{"compound": "(100) orthorhombic MgPb2SSe2 surface", "space_group": "Imm2", "system": "10.2 Å thick", "method": "r²SCAN", "IP [eV]": 4.19}
{"compound": "tetragonal Y3PdCu2", "space_group": "P4/mmm", "method": "SCAN+rVV10", "calculated E_gap [eV]": 0.00}
{"compound": "orthorhombic SrCaAuSi3", "space_group": "Fmmm", "system": "neutral antisite calcium on the strontium sublattice, 24-atom supercell", "method": "r2SCAN+SOC", "near-Fermi-level density of states (DOS, window half-width ≈ 0.4 eV) [states/eV per atom]": 0.195}
{"compound": "(001) monoclinic SrOsO3 surface", "space_group": "C2/m", "system": "16.4 Å thick", "method": "HSE06", "IP [eV]": 4.90}